First-principles data

- aluminum nitride in P6_3mc, hexagonal, periodically ordered alloy containing 1 Sc_Al per 6 Al lattice sites, WZ structure, P31m Al5ScN6 cell, charge state q = 0, (10-10)[-12-10] shear loading, other σij = 0: DFT (PBEsol) τ_true(γ = 1.4%) 1.31 GPa, τ_true(γ = 3.5%) 3.24 GPa, τ_true(γ = 7%) 6.22 GPa, τ_true(γ = 10.5%) 8.76 GPa, τ_true(γ = 14%) 10.7 GPa, τ_true(γ = 17.5%) 11.9 GPa